r2SCAN run on amorphous ternary oxide containing gallium and zinc in a mole ratio of 1 to 2, Ga atom (bonded to 4 O; 3.40 Å from the defect) at interstitial H (charge -1; as a hydroxyl; nearest metals Zn at 2.4 Å, Zn at 2.4 Å, Zn at 2.7 Å, Zn at 2.9 Å and Ga at 3.3 Å) (remark: not checked against measurements; a learned potential made the glass; metals trap two of the electrons, and in HSE06 such forms are almost never as stable as charge +1; includes a lasting rearrangement of the glass; without the cell's charged background, about 0.2 eV higher per unit of positive charge; with the core hole its sign may differ) finished: initial-state Ga 1s core-level binding energy shift relative to the Ga average in the defect-free film = -0.40 eV, initial-state Ga 1s core-level binding energy shift relative to the same atom in the defect-free structure = -0.04 eV
PBEsol ΔSCF on r²SCAN+rVV10 geometries run on clean (-111)-oriented monoclinic HfO2 surface, surface Hf atom (bonded to 6 O, and to O of the adsorbate; 1.3 Å below the adsorbate-free surface's top heavy atom) beside reacted SiMe3(OH) (split into C3H9OSi (on Hf) and H (on O)), coverage = 0.76/nm2 (remark: its lab check passed, but had no case like this; other products may be lower; less sure for a transition metal in a compound) finished: hafnium 4f7/2 core-electron binding energy shift (ΔCEBE) from the same level in the substrate = -0.26 eV
harmonic transition-state theory on RPBE//rev-vdW-DF2 run on reaction Al(C2H5)(acac)* → Al(acac)* + C2H5* on Al/Cu-terminated η2-CuAl(001) (axes b < c < a), acac: acetylacetonate (remark: the barrier may be too low, as DFT didn't follow the whole path; a much lower path may exist) finished: log10(k_1/s⁻¹), forward step, T = 200 °C = 0.4, log10(k_1/s⁻¹), forward step, T = 300 °C = 2.8, log10(k_1/s⁻¹), forward step, T = 400 °C = 4.5, common logarithm of the rate constant of the back reaction in s⁻¹ per site, at 300 °C and unit coverages = 8.1
LDA on PBEsol geometries run on scandium trialuminide in No. 221, randomly distributed Mo_Sc substitutional defects, 23% of Sc sites, equivalent to 5.8 per 100 total lattice sites finished: density of states at the Fermi level = 0.41 states/(eV atom)
HSE06 ΔSCF on r²SCAN+rVV10 geometries run on dried amorphous SiO2 surface with strained, exposed Si and a free OH density of 1.4 nm⁻², surface Si atom (bonded to 4 O, and to N of the adsorbate; 1.4 Å below the adsorbate-free surface's top heavy atom) beside intact adsorbed Zr(NEtMe)4, coverage = 0.69/nm2 (remark: its lab check passed, but had no case like this; one small patch, and a learned potential made the glass; the surface is metastable, as it has a lower form; at best metastable, as a reacted form is lower) finished: Si 2p3/2 core-level binding energy (CLBE, from the surface's pre-adsorption vacuum level, aligned to one measured peak) = 108.82 eV, silicon 2p3/2 core-electron binding energy shift (ΔCEBE) from the same level in the substrate = -0.03 eV
HSE06 run on zinc-blende ZnS, N replacing S (NS), net magnetization 0 μB (q = +1), 1 μB (q = 0) (remark: it has rearranged away from the named sites; such energies were too low in their lab check) finished: vertical absorption energy for exciting a valence band electron to the defect at charge +1 = 3.36 eV
ωB97X-D3(BJ) run on the gas-phase reaction Ru(dmbd)(CO)2 + Si(NH2)4 → RuH(NHSi(NH2)3)(dmbd)(CO)2, second reactant: a molecular model of an amino group; surface modeled: silicon nitride; dmbd: 2,3-dimethylbutadiene (remark: the new group bends back onto the metal, which a surface may not allow) finished: vibrational zero-point term in Δ_rH = 3.1 kJ mol⁻¹
r²SCAN+rVV10 run on initially bare Rh(100), after adsorbing 0.9 S per nm², reaction H2S(g) → S(surface) + H2(g), 1.15 nm² cell (remark: this method missed its lab check; its electronic state is in doubt) finished: avg. reaction energy, zero to current coverage = -3.15 eV
r2SCAN run on amorphous ternary oxide containing gallium and zinc in a mole ratio of 1 to 1, O atom (bonded to 1 Ga and 3 Zn; 3.60 Å from the defect) at an O vacancy holding one H (charge -1; as H on metal; the missing O was bonded to 2 Ga and 1 Zn; nearest metals Ga at 1.8 Å, Ga at 1.8 Å, Zn at 2.4 Å, Zn at 3.0 Å and Zn at 3.3 Å) (remark: not checked against measurements; a learned potential made the glass; metals trap two of the electrons; without the cell's charged background, about 0.2 eV higher per unit of positive charge; with the core hole its sign may differ) finished: initial-state O 1s core-level binding energy shift relative to the O average in the defect-free film = -0.11 eV, initial-state O 1s core-level binding energy shift relative to the same atom in the defect-free structure = -0.04 eV
PBEsol run on nickel monoaluminide in No. 221, shear plane (001), shear direction [100], remaining stresses zero (remark: the same calculation in r2SCAN missed its lab check; in r2SCAN an instability sets in before the peak) finished: ideal shear strength (ISS) taken as the first peak in true stress = 20.2 GPa
r2SCAN run on amorphous multicomponent oxide with In, Ga and Zn cations in a mole ratio of 1:1:2, Ga atom (bonded to 4 O; to 5 O without the defect; 3.23 Å from the defect) at interstitial H (charge +1; as a hydroxyl; nearest metals Ga at 2.5 Å, Zn at 2.6 Å, Ga at 2.7 Å, In at 2.7 Å and In at 2.8 Å) (remark: such values missed their lab check; a learned potential made the glass; includes a lasting rearrangement of the glass) finished: ⁷¹Ga quadrupole coupling constant (C_Q) = -21.0 MHz, EFG tensor asymmetry = 0.60
r²SCAN+rVV10//rev-vdW-DF2 run on SiHI2 adsorbed on Si-terminated PtSi(011) (axes b < a < c) precovered with 17.7 Pt per nm², 1.58 nm² cell (remark: the same calculation in rev-vdW-DF2 missed its lab check on clean surfaces; a pose with a barely broken bond is lower; an adsorbed state may be short-lived) finished: formation energy (gas-phase references: HI, SiH4, H2) = -3.75 eV, change in E_ads with respect to the pristine surface (positive = less strongly bound) = -0.90 eV